Calculated properties

Formula & Symmetry & Method & Average volume per atom [Å^3/atom] \\
\hline
Ni3Pt3Co & Imm2 & DFT (PBEsol) & 12.6 \\